Simulation summary

Q: What does r2SCAN on HSE06 geometries give for the V_O–W_Hf pair in monoclinic HfO2 (charge 0, spin 1, on the O site with 4 Hf at a mean 2.20 Å, about C1 symmetry, nucleus: O with 2 Hf at 2.04 to 2.10 Å and 1 W at 2.06 Å, 2.06 Å from the atom with the most spin)?
A: The ¹⁷O quadrupolar coupling constant C_Q is -2.51 MHz and the net unpaired spin inside the atomic Voronoi polyhedron is 0.097 electrons.

Q: What does r2SCAN on HSE06 geometries give for vanadium at the hafnium position in hafnon (HfSiO4) (charge -1, spin 1, about Cs symmetry, nucleus: O with 1 Si at 1.62 Å, 1 V at 2.10 Å and 1 Hf at 2.22 Å, 2.1 Å from the atom with the most spin, mean of 2 alike) (remark: the sign means little, as η is near 1)?
A: The ¹⁷O quadrupolar coupling constant C_Q is 3.24 MHz.

Task: estimate the r2SCAN on HSE06 geometries result for the H_i–Sc_Zr pair in monoclinic ZrO2 (charge +1, spin 1/2, about C1 symmetry, nucleus: O with 2 Zr at 2.18 to 2.21 Å and 1 Sc at 2.27 Å, with the most spin) (remark: a lower, rearranged state exists).
Answer: ¹⁷O quadrupolar coupling constant C_Q -12.1 MHz and net unpaired spin inside the atomic Voronoi polyhedron 0.700 electrons

Q: What does r2SCAN on HSE06 geometries give for the S_O–Fe_Ga pair in β-Ga2O3 (space group C2/m, no. 12) (charge 0, spin 5/2, on the O site with 3 Ga at a mean 1.91 Å and the Ga site with 6 O at a mean 2.00 Å, about C1 symmetry, nucleus: O with 3 Ga at 1.86 to 2.10 Å and 1 Fe at 2.01 Å, 2.01 Å from the atom with the most spin)?
A: The ¹⁷O quadrupolar coupling constant C_Q is -2.54 MHz and the net unpaired spin inside the atomic Voronoi polyhedron is 0.104 electrons.

Q: What does r2SCAN on HSE06 geometries give for Fe_Ge in argutite (GeO2) (charge +1, spin 3/2, about D2h symmetry, nucleus: O with 3 Ge at 1.88 to 1.91 Å, 3.92 Å from the atom with the most spin, mean of 8 alike)?
A: The ¹⁷O quadrupolar coupling constant C_Q is 7.81 MHz and the net unpaired spin inside the atomic Voronoi polyhedron is 0.004 electrons.

Q: What does r2SCAN on HSE06 geometries give for Zr_Y in cubic Y2O3 (charge 0, spin 1/2, on the Y site with 6 O at a mean 2.28 Å, about C3 symmetry, nucleus: O with 1 Zr at 2.17 Å and 3 Y at 2.26 to 2.32 Å, 2.17 Å from the atom with the most spin, mean of 3 alike)?
A: The ¹⁷O quadrupolar coupling constant C_Q is -0.94 MHz and the net unpaired spin inside the atomic Voronoi polyhedron is 0.057 electrons.

Q: What does r2SCAN on HSE06 geometries give for the V_Al–Zn_Al pair in α-Al2O3 (space group R-3c, no. 167) (charge -2, spin 1, about C1 symmetry, nucleus: O with 4 Al at 1.85 to 2.08 Å, 2.29 Å from the atom with the most spin)?
A: The ¹⁷O quadrupolar coupling constant C_Q is 3.22 MHz and the net unpaired spin inside the atomic Voronoi polyhedron is 0.133 electrons.

Q: What does r2SCAN on HSE06 geometries give for the N_O–Ga_Zn pair in ZnO (charge +1, spin 1/2, about Cs symmetry, nucleus: O with 4 Zn at 1.97 to 1.99 Å, 3.13 Å from the atom with the most spin, mean of 2 alike)?
A: The ¹⁷O quadrupolar coupling constant C_Q is -0.60 MHz and the net unpaired spin inside the atomic Voronoi polyhedron is 0.046 electrons.

Task: estimate the r2SCAN on HSE06 geometries result for Te_O in low quartz (SiO2) (charge +1, spin 1/2, about C1 symmetry, nucleus: O with 2 Si at 1.60 to 1.62 Å, 3.07 Å from the atom with the most spin).
Answer: ¹⁷O quadrupolar coupling constant C_Q -4.73 MHz and net unpaired spin inside the atomic Voronoi polyhedron 0.026 electrons

Task: estimate the HSE06 hybrid DFT result for Ir_Ti in rutile (TiO2) (charge +1, spin 1, about D2h symmetry, nucleus: O with 3 Ti at 1.94 to 1.98 Å, 4.57 Å from the atom with the most spin, mean of 8 alike) (remark: the sign means little, as η is near 1).
Answer: ¹⁷O quadrupolar coupling constant C_Q 1.58 MHz and asymmetry of the EFG tensor 0.93

Q: What does PBEsol on HSE06 geometries give for Zn on Hf's site in HfZrO4 (space group Pc) (polar orthorhombic phase, Hf and Zr in alternate (001) planes, charge -1, spin 1/2, about C1 symmetry, nucleus: O with 1 Hf at 2.00 Å, 1 Zr at 2.09 Å and 1 Zn at 2.16 Å, 2.68 Å from the atom with the most spin) (remark: this charge is never the stable one; the sign means little, as η is near 1)?
A: The ¹⁷O quadrupolar coupling constant C_Q is -1.43 MHz.

Task: estimate the r2SCAN on HSE06 geometries result for the V_Mg–Ga_Mg pair in MgO (charge +1, spin 1, about C2v symmetry, nucleus: O with 6 Mg at 2.08 to 2.14 Å, 2.95 Å from the atom with the most spin, mean of 4 alike).
Answer: ¹⁷O quadrupolar coupling constant C_Q -0.69 MHz and net unpaired spin inside the atomic Voronoi polyhedron 0.033 electrons

Q: What does r2SCAN on HSE06 geometries give for the H_i–F_O pair in zircon (ZrSiO4) (charge +1, spin 1/2, about C1 symmetry, nucleus: O with 1 Si at 1.61 Å and 2 Zr at 2.21 to 2.23 Å, 2.21 Å from the atom with the most spin) (remark: this charge is never the stable one; the sign means little, as η is near 1)?
A: The ¹⁷O quadrupolar coupling constant C_Q is -2.46 MHz.

Task: estimate the r2SCAN on HSE06 geometries result for the V_La–N_O pair in A-La2O3 (charge -3, spin 1/2, on the O site with 6 La at a mean 2.73 Å, about C1 symmetry, nucleus: O with 4 La at 2.36 to 2.40 Å, 3.0 Å from the atom with the most spin).
Answer: ¹⁷O quadrupolar coupling constant C_Q 0.31 MHz and net unpaired spin inside the atomic Voronoi polyhedron 0.004 electrons

Task: estimate the r2SCAN on HSE06 geometries result for the O_C–Ge_Si pair in 4H-SiC (4H polytype, charge +1, spin 1/2, on the hexagonal site of C and the quasi-cubic site of Si, about Cs symmetry, nucleus: O with 3 Si at 1.83 to 1.85 Å, part of the defect, 2.56 Å from the atom with the most spin).
Answer: ¹⁷O quadrupolar coupling constant C_Q 6.28 MHz and net unpaired spin inside the atomic Voronoi polyhedron 0.121 electrons